compound, symmetry, case, method, result
rhodium aluminide, #221, "interstitial N, ground-state configuration, N adjacent to 2 Rh and 4 Al", r2SCAN, shortest N-Rh distance 1.98 Å; shortest N-Al distance 1.99 Å; distance of N from the nearest ideal Rh site 1.49 Å
N at the Σ5(001) twist GB in fcc Rh, -, "interstitial solute, N/A = 1.38 nm⁻²", r2SCAN, "shortest N-Rh distance 1.94 Å; Bader charge of the N solute -0.87 e; expansion normal to the boundary, relative to the clean one 0.08 Å"